When ordered Cd<sub>0.5</sub>Zn<sub>0.5</sub>Cl<sub>2</sub> [C2/m] (sheared by +3% between the [010] and [001] axes) is calculated with MACE-MPA-0+D3(BJ) (machine-learned potential), the ΔE vs. the undeformed cell is 1.279 meV/atom and the shear stress τ is 0.594 GPa.